Simulation summary

Crystal & System & Theory & Remark & Result \\
\hline
Si(100)-(2×1) surface made up of H–Si–Si–OH dimers with all OH groups on one side of the row & band of the Si-O stretch of OH bonded to Si (one mode per cell) at the reacting site after the step O-H* + MoO2Cl2 → O-MoO2Cl* + HCl, 1.2 nm² cell & PBEsol & the product may have lower forms & harmonic vibrational frequency 766 1/cm \\
hydroxylated α-cristobalite SiO2(101) (single silanols, 4.9 OH/nm²) & reaction Al-O-H* + ZrCl4 → Al-O-ZrCl3* + HCl (next cycle's ligand exchange; following O-H* + AlMe3 → O-AlMe2* + CH4 and then O-AlMe2* + H2O → O-AlMe(OH)* + CH4 and then O-AlMe(OH)* + H2O → O-Al(OH)2* + CH4; the grafted Al is bonded to one O and one OH of the surface), 1.63 nm² cell & rev-vdW-DF2//r2SCAN+rVV10 & not checked against measurements; the starting surface has a lower form & initial-state adsorption energy ΔE_ads (negative if energetically favourable) -1.57 eV; reaction energy from separated reactants to separated products -0.40 eV; reaction energy from separated reactants to separated products at the most favorable site found -0.58 eV; energy of the adsorbed products relative to the separated reactants, prior to desorption -0.81 eV; gaseous product desorption energy 0.41 eV \\
O vacancy close to the o-HfO2(100)/a-Al2O3 heterointerface & 3.9 Å into the amorphous Al2O3 from interface 2, at a site bonded to 3 Al & TASK & one site in one model; a metastable level in HSE06; a nearby site is lower; a lower state of another sort isn't counted; includes a wider rearrangement of the stack; not converged with the cell's size; a lower structure may be missing; the same calculation in HSE06 missed its lab check & Fermi energy, from the orthorhombic HfO2 VBM, at which charge states +2 and +1 are equally stable 4.43 eV \\
initially bare CoSi2(111), ending in a Si-Co-Si trilayer, after adsorbing 8.2 O per nm² & removal of one surface atom as SiO(g), 1.10 nm² cell & rev-vdW-DF2//r2SCAN+rVV10 & not checked against measurements; a rebuilt layer, which a real surface needn't reach; an upper bound & lowest removal energy found among the sites, with any ligands supplied by the surface 3.13 eV \\
Co occupying Al sites at the coincidence-lattice interface of RuAl(110) against N-terminated TiN(111) & one solute atom per 1.64 nm², matched at 13:21 surface cells, rotated by 11.3°, TiN strained by 1.7% and -1.2% & r2SCAN & not checked against measurements; an idealized interface, with no sites tried inside the TiN & segregation energy at the most stable site, relative to a substitutional site in bulk RuAl (negative = favorable segregation) -0.05 eV \\
amorphous In-Ga-Zn oxide (In:Ga:Zn = 5:1:6) & O atom (bonded to 2 In and 2 Zn; 3.48 Å from the defect) at interstitial H (charge -1; as a hydroxyl; nearest metals Zn at 2.4 Å, Zn at 2.4 Å, Zn at 2.4 Å, Ga at 2.6 Å and In at 2.7 Å) & LAK on r2SCAN geometries & such values missed their lab check; a learned potential made the glass; it may ionize in a larger cell; metals trap two of the electrons, and in HSE06 such forms are almost never as stable as charge +1; includes a lasting rearrangement of the glass; the sign means little, as η is near 1 & ¹⁷O quadrupolar coupling constant C_Q -0.81 MHz \\
Zn-doped polar orthorhombic Hf0.5Zr0.5O2 (Pca2₁) with Zn on 3.12% of cation sites and charge-compensating vacancies on 1.56% of O sites & clamped to the polar phase's (111) plane at 0% biaxial strain, in its own lowest orientation, one quasi-random Zr16Hf15ZnO63 cell & LDA & not checked against measurements & energy above the polar Pca2_1 film 0.0 meV per formula unit \\
PtSSe(Se-Pt-S)/ZrS2 on sliding AbC AcB → AbC BaC, PtSSe on top and its atoms listed from the bottom & sites lettered from the bottom, anions in capitals, strained to a common lattice & LDA & not checked against measurements & unit cell length a 3.601 Å; change in the electrostatic potential discontinuity, top-side minus bottom-side vacuum -153.3 mV; 2D ferroelectric polarization (half the magnitude of the out-of-plane dipole change per area on switching) 0.679 pC/m; sliding energy barrier from AbC AcB stacking 29.96 meV per unit cell; sliding barrier normalized by interface area, out of AbC AcB stacking 2.667 meV/Å^2; sliding energy barrier from AbC BaC stacking 2.98 meV per unit cell \\